We ran HISS+SOC on Ag2Sn5 (C2/m) (on the lattice of Ag2In5) (remark: doubtful) and found that its mean density of states in a window of roughly ±0.2 eV centred on EF is 0.335 states/eV per atom.
When CoPb8 (P-62m) is calculated with DFT (PBEsol), the mean density of states in a window of roughly ±0.2 eV centred on EF is 0.561 states/eV per atom.
We ran OFR2 on La2Sc2HfZrPt4 (C222) and found that its mean density of states in a window of roughly ±0.2 eV centred on EF is 0.820 states/eV per atom.
When B3V (R-3m) is calculated with HSE06 hybrid DFT, the mean density of states in a window of roughly ±0.2 eV centred on EF is 0.083 states/eV per atom.
We ran LDA (VWN) on CoGaRuTa (F-43m) ((111) biaxial strain, ε = -1%) and found that its mean density of states in a window of roughly ±0.2 eV centred on EF is 0.727 states/eV per atom, its average band velocity magnitude at EF is 2.494 10⁵ m/s, its electron spin polarization in an energy window around EF is 21.07 % and its maximum local spin moment is 0.544 μB.
We ran mBEEF on FeSi2Ti2 (C2/m) ((001) biaxial strain, ε = -3%) and found that its mean density of states in a window of roughly ±0.2 eV centred on EF is 0.462 states/eV per atom, its E_strain is 31.36 meV atom⁻¹ and its average in-plane stress (tensile positive) is -12.41 GPa.
When CuSb2Sn (I-42d) (4.5 GPa) is calculated with HSE06 hybrid DFT, the mean density of states in a window of roughly ±0.2 eV centred on EF is 0.426 states/eV per atom.
We ran r2SCAN meta-GGA on NbW7 (P4/mmm) and found that its mean density of states in a window of roughly ±0.2 eV centred on EF is 0.343 states/eV per atom.
We ran DFT (PBEsol) on NbNi2V3 (P4/mmm) and found that its mean density of states in a window of roughly ±0.2 eV centred on EF is 1.410 states/eV per atom, its isotropic shear modulus μ (Hill approximation) is 38.61 GPa, its VRH-averaged elastic modulus E is 108.9 GPa, its elastic constant C11 is 239.7 GPa, its elastic constant C12 is 225.3 GPa and its elastic constant C13 is 141.6 GPa.
When ordered Hf0.2Ti0.8N (Immm) (uniaxial ε_[010] = +1%, ε⊥ = 0) is calculated with r2SCAN meta-GGA, the mean density of states in a window of roughly ±0.2 eV centred on EF is 0.405 states/eV per atom, the E_strain is 1.773 meV atom⁻¹ and the axial stress under uniaxial loading (tensile positive) is 5.695 GPa.
We ran r2SCAN meta-GGA on BaCuAg2In (I4mm) (-3% uniaxial strain along [001]) and found that its mean density of states in a window of roughly ±0.2 eV centred on EF is 0.388 states/eV per atom, its E_strain is 2.967 meV atom⁻¹ and its axial stress under uniaxial loading (tensile positive) is -1.412 GPa.
When B3Zr2 (Cmcm) is calculated with HSE06 hybrid DFT, the mean density of states in a window of roughly ±0.2 eV centred on EF is 0.266 states/eV per atom.
When CuLa2O6Pd (R-3) ((0001) biaxial strain, ε = +2%) is calculated with WC, the mean density of states in a window of roughly ±0.2 eV centred on EF is 0.520 states/eV per atom.
We ran DFT-LDA on C2Ge3Pb (P3m1) ((11-20) biaxial strain, ε = -0.75%) and found that its mean density of states in a window of roughly ±0.2 eV centred on EF is 0.121 states/eV per atom.
When Cr5V3 (P4/mmm) ((110) biaxial strain, ε = +2%) is calculated with rSCAN, the mean density of states in a window of roughly ±0.2 eV centred on EF is 0.610 states/eV per atom.
When Ni3Pd3Ga2 (Pmmm) is calculated with HSEsol, the mean density of states in a window of roughly ±0.2 eV centred on EF is 0.193 states/eV per atom, the electron spin polarization in an energy window around EF is -15.13 % and the maximum local spin moment is 0.907 μB.